Formula & Symmetry & Case & Functional & Remark & Result \\
\hline
NaAsS2 & No. 9 & neutral Na vacancy, 32-atom cell, from the pure elements & mBEEF & doubtful: it includes the strain energy of another functional's geometry & formation enthalpy 3.74 eV \\
HfPd2Ag & No. 123 & (110)-oriented surface, 9.6 Å film & DFT-PBEsol & - & electron work function 4.46 eV \\
RhPdZnGa & No. 216 & (110)-oriented surface, 8.5 Å film & vdW-DF3-opt1 & doubtful: it includes the strain energy of another functional's geometry & surface energy σ 1.51 J/m² \\
PtNi2Sn4 & No. 166 & neutral native Sn interstitial, 28-atom cell, from the pure elements & PET-MAD-S 1.6 (machine-learned potential) & - & formation enthalpy 2.12 eV \\
KNa2PO3S & No. 8 & neutral S vacancy, 32-atom cell, from the pure elements & DFT (r2SCAN) & - & formation enthalpy 3.38 eV \\
Zr2Ti2Se5S3 & No. 8 & - & rev-vdW-DF2 & - & energy of mixing ΔE_mix (reference states: ZrTiSe4 and ZrTiS4, both in space group P2/m) -3.957 meV per atom \\
SiSn & Pmm2 & C substituting for Sn (site 4 of 6), 8.33% C & DFT (r2SCAN) & - & unit-cell parameter a 4.130 Å; lattice parameter b 4.167 Å; c 17.65 Å; average of the 4 shortest interatomic distances from the doping site 2.244 Å; relative change in volume per atom -6.287 % \\
lead metastannate & No. 12 & (100)-oriented surface, 12.6 Å film & vdW-DF2 & doubtful: it includes the strain energy of another functional's geometry & surface energy σ 0.41 J/m² \\
Ag2Zn2Sn & No. 127 & (100)-oriented surface, 7.8 Å film & vdW-DF3-opt1 & doubtful & density of states within about 0.2 eV of the Fermi energy 0.327 states/eV per atom \\
Fe3Ge & No. 221 & - & r2SCAN+rVV10 & - & calculated Eg 0.00 eV \\
CaTlI3 & No. 11 & 2D sheet, 1 layer & r2SCAN+rVV10 & - & cleaving energy 0.23 J/m² \\
TiNbCo4Ag2 & No. 115 & Ta-on-Nb substitution, 1 in 4 & DFT (r2SCAN) & doubtful & unit-cell parameter a 3.704 Å; c 7.834 Å; average of the 12 shortest interatomic distances from the doping site 2.683 Å; relative change in volume per atom -0.259 % \\